First-principles data

| compound | case | functional | remark | core-level Zn 2p binding-energy shift (relative to its element's mean in the defect-free film) [eV] |
|---|---|---|---|---|
| a-InGaZnO (In:Ga:Zn = 2:1:3) | Zn atom (neighbours O at 2.03, 2.05, 2.07, 2.09 and 2.19 Å; nearest metal In at 2.85 Å), defect-free quenched configuration #6 | r2SCAN ΔSCF | not checked against measurements; a learned potential made the glass | -0.03 |